{"formula": "BaNiSn3", "sg": "I4mm", "case": "r2SCAN structure", "xc": "LAK", "mean Fermi velocity v_F [×10⁵ m/s]": 6.99}
{"formula": "polar orthorhombic HfO₂ whose cation sites are 12.5% Y and 6.25% Ti, with 3.12% of the O sites vacant to compensate", "case": "no applied stress, one SQS realization with cell contents Hf₂₆Y₄Ti₂O₆₂", "xc": "hybrid DFT (HSE06)", "remark": "not checked against measurements; the polar phase is strongly distorted", "mean high-frequency relative permittivity": 4.37}